Simulation summary

Formula  Space group  Case  Theory  Theoretical bandgap energy [eV]  expt.
SnHf2S2Se4  #156  -  r2SCANh  1.2  -
VMg2O3  #71  +2% strain applied along the [010] axis  TASK  2.7  -
Zn2MgCa3N2As2  #6  with the lattice vectors of Ca3CdZn2N2As2  GLLB-SC  1.4  -
AlIn5N6  #6  -  HSE06  1.0  -
GaYN2  #156  with the lattice vectors of InGaN2  r²SCAN  2.0  -
Zr2ScAs  #63  -  LDA  0.0  -
LiSbO2  P4/nmm  -  DD-RSH-CAM  1.8  -
monteponite (CdO)  -  (001)-plane biaxial strain: -1%  vdW-DF3-opt1  0.0  unstrained CdO (Fm-3m): optical gap 2.1 eV (mostly optical gaps, may exceed electronic gap)
FeTi2Si2  P4/mbm  -  LDA  0.0  -
AgCuSe3  #5  -  HSE06  0.0  -
Al2Se3S2  #8  +1% strain applied along the [010] axis  optB88-vdW  1.8  -
Sn3Ca2O8  #12  -  RS-DDH  5.2  -
Al2PAs  Pmn21  -  OFR2  1.8  -
Sn4Au2Cu  #166  -  HSE06  0.0  -
Zr3Si2GeN8  #8  at a pressure of 10 GPa  HSE06  1.5  -
In2Au4Ca  #139  with the lattice vectors of CaAu4Ag2  WC  0.0  -